{"formula": "single adsorbed titanium atom on (100)-oriented copper strained 1.5% in biaxial tension", "xc": "transition-state theory on PBEsol with r²SCAN+rVV10's prefactor", "remark": "not checked against measurements; the prefactor is assumed, and may be tenfold off", "rate per path of exchange with a surface atom (25 °C) [s⁻¹]": 610, "rate per path of exchange with a surface atom (100 °C) [s⁻¹]": 56000, "rate per path of exchange with a surface atom (250 °C) [s⁻¹]": 9.5e+06, "rate per path of exchange with a surface atom (400 °C) [s⁻¹]": 1.6e+08}
{"formula": "Ag_1 on Al(100)", "xc": "transition-state theory on RPBE with r²SCAN+rVV10's prefactor", "remark": "the same calculation in r2SCAN+rVV10 missed its lab check on barriers; the prefactor is assumed, and may be tenfold off", "rate per path of exchange with a surface atom (25 °C) [s⁻¹]": 26000, "rate per path of exchange with a surface atom (100 °C) [s⁻¹]": 1.1e+06, "rate per path of exchange with a surface atom (250 °C) [s⁻¹]": 7.6e+07, "rate per path of exchange with a surface atom (400 °C) [s⁻¹]": 8.1e+08}